r2SCAN meta-GGA gives interstitial Li at the Ge/Si(001) interface (0.84×10¹⁴ atoms/cm²) a segregation energy relative to bulk silicon of -0.02 eV and a segregation energy relative to bulk germanium of -0.09 eV.